DFT results

According to LDA, Ge₆Si₃C in Cm has a mean distance from Si to its 4 nearest neighbours of 2.354 Å and a mean distance from C to its 4 nearest neighbours of 2.078 Å.